Calculated properties

1. (100) MoIrCuAl6 surface in I4mm, 8.0 Å thick film: PBE work function 4.35 eV